Calculated properties

With r2SCAN, we obtain for RbCuH2 (Fddd) an average volume per atom of 17 A^3/atom.
With r2SCAN, we obtain for Al2Ir2Y (I4/mmm, #139) an average volume per atom of 18 A^3/atom.
Calculations on TiMnNiAl (F-43m) with r2SCAN yield an average volume per atom of 12 A^3/atom.
With r2SCAN, we obtain for As2Mg2Zn (Ibam, #72) an average volume per atom of 20 A^3/atom.
Calculations on RbOs3O9 (P6/mmm) with r2SCAN yield an average volume per atom of 13 A^3/atom.
Calculations on Cl6PbRb2Zn (R-3, #148) with r²SCAN+rVV10 yield an average volume per atom of 28 A^3/atom.
Calculations on CuTi16S32 (R3m) with r2SCAN yield an average volume per atom of 19 A^3/atom.
Calculations on Mn2RuSi3Ti3 (Amm2, #38) with r2SCAN yield an average volume per atom of 13 A^3/atom.
With r2SCAN, we obtain for BaNiPuS4 (P-1, #2) an average volume per atom of 24 A^3/atom.
With r²SCAN+rVV10, we obtain for Sr2Au2Bi (Cmmm) an average volume per atom of 28 A^3/atom.
With r2SCAN, we obtain for Ag3Al4Ca2Mg (P-4m2, #115) an average volume per atom of 21 A^3/atom.
With r2SCAN, we obtain for Sc4CuZnAl2 (R-3m) an average volume per atom of 19 A^3/atom.
Calculations on B12Cs2I12 (R-3, #148) with r²SCAN+rVV10 yield an average volume per atom of 30 A^3/atom.
Calculations on Ag3B5Pt9 (P-62m, #189) with r2SCAN yield an average volume per atom of 13 A^3/atom.
Calculations on In2Mg4N (I41/amd, #141) with r2SCAN yield an average volume per atom of 18 A^3/atom.
With r2SCAN, we obtain for Y3Ni3Ga (Cmcm) an average volume per atom of 19 A^3/atom.